First-principles data

Bi3ScO6 in Ia-3 by r²SCAN => enthalpy of formation -1.8 eV/atom